Computed values

At the r2SCAN level, Ta2WMn (Pmma, no. 51) shows a Ta 5d electron count per atom (filled states) of 4.0, a normalized first moment of the occupied Ta 5d projected density of states about EF of -2.48 eV, a W 5d electron count per atom (filled states) of 5.0, a normalized first moment of the occupied W 5d projected density of states about EF of -2.28 eV, a Mn 3d electron count per atom (filled states) of 5.9 and a normalized first moment of the occupied Mn 3d projected density of states about EF of -1.70 eV. At the r2SCAN level, SrMnOS (Pnma, no. 62) shows a Mn 3d electron count per atom (filled states) of 5.3, an occupied Mn 3d band centre relative to the VBM of -1.85 eV, an O 2p electron count per atom (filled states) of 5.3, an occupied O 2p band centre relative to the VBM of -3.27 eV, a S 3p electron count per atom (filled states) of 5.3 and an occupied S 3p band centre relative to the VBM of -2.58 eV. At the r2SCAN level, Nb4SnB2As (P-6m2, no. 187) shows a B 2p electron count per atom (filled states) of 2.4, a normalized first moment of the occupied B 2p projected density of states about EF of -3.04 eV, an As 4s electron count per atom (filled states) of 1.5, a normalized first moment of the occupied As 4s projected density of states about EF of -11.72 eV, an As 4p electron count per atom (filled states) of 3.5 and a normalized first moment of the occupied As 4p projected density of states about EF of -3.74 eV. According to r2SCAN, Rh5GaAl2 (Pbam, no. 55) has an Al 3p electron count per atom (filled states) of 2.0 and a normalized first moment of the occupied Al 3p projected density of states about EF of -3.94 eV.